First-principles data

r²SCAN with half a core hole gives an O atom (neighbours Ga at 1.89 Å (which has 4 O), Ga at 1.90 Å (5 O), In at 2.08 Å (6 O)) in InGaZnO₄ with an amorphous structure (defect-free, quenched sample 2, 1 eV broadening, energy scale calibrated to ZnO's measured peak) (remark: such values missed their lab check; a learned potential made the glass) a leading-edge position of the O K-edge XAS at σ_abs = 0.25 Mb of 532.37 eV, a center of gravity of the O K-edge absorption from 528 to 548 eV of 539.19 eV, an O K-edge XAS peak position (1st of 2 peaks) of 534.4 eV and a position of the 2nd of 2 oxygen K-edge absorption peaks of 540.3 eV. r²SCAN+rVV10 predicts that the etch step (*O)3SiF + HBr(g) → (*O)2SiBrF + *OH (HBr breaking the Si-O back bond) on α-cristobalite SiO2(101) with 4.9 single silanols per nm² (1.63 nm² cell) has a slab HOMO energy vs. vacuum before the reaction step of -8.21 eV, an E_LUMO (slab, before reaction, vs. vacuum) of -1.53 eV and an outward dipole moment of the cell at the TS relative to the unreacted surface of -0.25 e Å. harmonic transition-state theory on RPBE//rev-vdW-DF2 predicts that the surface reaction SiHCl₃_ads → SiHCl₂_ads + Cl_ads on single-crystal Ir(111) (remark: it probably has a faster way to split; the saddle is mainly another motion than the bond's breaking; the reactant is unbound in this method, so this means little) has a log10 k_fwd (s⁻¹) at 200 °C of 1.6, a log10 k_fwd (s⁻¹) at 300 °C of 3.4 and a log10 k_fwd (s⁻¹) at 400 °C of 4.7. transition-state theory on r²SCAN+rVV10 (no better than guessing on published processes) predicts that the initial uptake of tricarbonyl(trimethylenemethane)ruthenium after the inhibitor acetylacetone (enol) (100 Pa; a full layer wherever it stays) on bare Ru(0001) vs. hydroxylated m-ZrO₂(-111), σ(μ-OH) = 4.5 nm⁻² (precursor at 10 Pa) (remark: this method missed its lab check on sticking probabilities; first steps on ideal surfaces, not a film's selectivity; this approach missed its lab check on selectivity; uptake on Ru(0001) is rough; uptake on ZrO2 may be too low) has a log10(R_Ru(0001)/R_ZrO₂) for uptake at 150 °C of 32.3, a log10(R_Ru(0001)/R_ZrO₂) for uptake at 250 °C of 26.0 and a log10(R_Ru(0001)/R_ZrO₂) for uptake at 350 °C of 21.8. ωB97M-V/C-PCM//B3LYP-D4 predicts that the aqueous oxidation of the Si-H bond of Si(SiH3)(SnH3)(OH)-H (a cluster model of SiGeSn) by H2O2 (3 further explicit waters, etchant at 1 mol/L, one-step oxidation) (remark: this method missed its lab check; probably too high, as this functional overestimates saddles with a long O-O bond) has a ΔG‡ vs separated reactants (Si–O and H–O formation, Si–H and O–O cleavage, transfer of 3 H, 25 °C) of 165.0 kJ mol⁻¹. ωB97M-V/SMD//B3LYP-D4 predicts that Ge-O bond breaking by HF₂⁻(aq) in GeO₂ modeled as a Ge(OH)₃-OGe(OH)₃ cluster (3 further explicit waters, etchant at 1 mol/L, associative path) (remark: this method missed its lab check) has a product-complex free energy at 25 °C, referenced to the free reactants of 9.0 kJ mol⁻¹. DFT-r2SCAN predicts that a freestanding 0.63-nm-thick (100)-oriented thin film of molybdenum (Im-3m) (4 atomic layers, with 10.1 Cl atoms/nm² adsorbed in an ordered layer on the top face) (remark: not checked against measurements; the adsorbed atoms are so close that they probably repel and overlap; for the clean film: magnetic here, unlike the bulk, perhaps spuriously) has an E_ads per Cl atom (vs. ½ Cl₂, negative = exothermic, ZPE excluded) of -2.92 eV. rev-vdW-DF2 predicts that a substitutional O atom in the top layer of Ru(0001) (O relaxes off the site) (remark: this method missed its lab check on pure metals) has a reaction energy for substituting O for Ru, consuming H₂O(g) and releasing H₂(g) and Ru(s) of 0.97 eV and a segregation energy E_seg with respect to the same type of site at a depth of 4.2 Å (negative if this site is favoured) of -2.81 eV. PBEsol ΔSCF on HSE06 geometries predicts that a Ge atom (bonded to 4 Ge at 2.46 to 2.51 Å; 1.7 Å into the Ge from the interface) in a stack of HfO₂/Ge(001) interface (remark: atoms' shifts narrowly missed their lab check; one small model of the interface) has a Ge 2p XPS peak shift towards higher binding energy from the average position inside the elemental germanium of -0.21 eV, a Ge 2p binding-energy shift in the initial-state approximation, referenced to the mean line inside the germanium of -0.18 eV and a screening contribution to the Ge 2p binding energy shift relative to the average in the interior of the Ge layer of -0.03 eV. DFT-r2SCAN predicts that N on S's site next to a vacancy of S in 2H-MoS2 (P63/mmc) (2H polytype, at the measured lattice, charge +1, atom: N with 3 Mo at 1.93 Å, part of the defect) has a ground-state q_Bader(N) of -1.27 e. BEEF-vdW on rescaled rev-vdW-DF2 geometries predicts that Sn in place of one Si atom 2.7 Å below the Si-terminated IrSi(011) surface (axes b < a < c) (remark: the same calculation in rev-vdW-DF2 missed its lab check on pure metals) has a substitutional defect formation energy with chemical potentials from solid α-Sn and solid Si of 1.55 eV. DFT-r2SCAN predicts that Ru incorporated on the Hf sublattice in monoclinic hafnium oxide (in its lowest form at each charge) (remark: not checked against measurements) has a relaxation volume of the defect with charge -1, electron chemical potential at the VBM of 1.0 Å^3 and a V_rel (q = -1, E_F = CBM) of 0.2 Å^3. rev-vdW-DF2 predicts that Ru(PF3)3 adsorbed on Al-terminated RuAl(100) (remark: this method missed its lab check; some starts fell apart, so it may be short-lived) has a formation energy relative to Ru(s), HF(g), PH₃(g) and H₂(g) of -8.51 eV. HISS predicts that an O vacancy with added H near the interface of amorphous HfO2 on monolayer WSe2 (2.0 Å into the amorphous HfO2 from interface 1) (remark: one site in one model; not checked against measurements) has a dissociation energy for release of a free H atom, defect charge q = +1 in both initial and final states of 3.78 eV. LAK on r²SCAN geometries gives a Zn atom (bonded to 5 O; to 4 O without the defect; 2.66 Å from the defect) at interstitial H (charge -1; as a hydroxyl; nearest metals In at 2.6 Å, In at 2.6 Å, Zn at 2.7 Å, In at 2.8 Å and In at 2.8 Å) in amorphous In-Ga-Zn oxide (In:Ga:Zn = 4:1:1) (remark: such values missed their lab check; a learned potential made the glass; metals trap two of the electrons, and in HSE06 such forms are almost never as stable as charge +1) a nuclear quadrupole coupling constant C_Q of ⁶⁷Zn of 30.5 MHz. CCSD(T)//ωB97X-D3(BJ) gives gas-phase ligand exchange between IrCl₃ and Si₂H₆ to form IrHCl₂ and SiH₃SiH₂Cl (remark: not checked against measurements; a large T1 diagnostic; strong spin-orbit coupling is left out) an enthalpy of reaction at 298 K of -106.5 kJ mol⁻¹.